First-principles data

Crystal, Case, Method, Integrated spin magnetization in the atom's Voronoi volume [electrons]
zinc blende carborundum, "Mn substitutional on Si, 3C polytype, charge -2, spin 5/2, about Td symmetry, nucleus: Mn with 4 C at 2.06 Å, part of the defect and with the most spin", r2SCAN on HSE06 geometries, 3.969